Calculated properties

| Compound | Case | Functional | Remark | Stable charge across the gap of Si0.75Ge0.25 [e] |
|---|---|---|---|---|
| Ge on Si's site near the interface of pseudomorphic Si0.75Ge0.25 on Si(001) | 7.5 Å on the Si side of interface 1, site bonded to 4 Si atoms | TASK | one site in one model; shallow levels aren't counted | 0.00 |
| an O vacancy near the interface of HfO2/SiO2 on Si0.75Ge0.25(001) strained to Si | 0.9 Å into the amorphous SiO2 from interface 1, the upper (001) face of Si0.75Ge0.25 against SiO2 | r2SCAN | one site in one model; shallow levels aren't counted | 0.00 |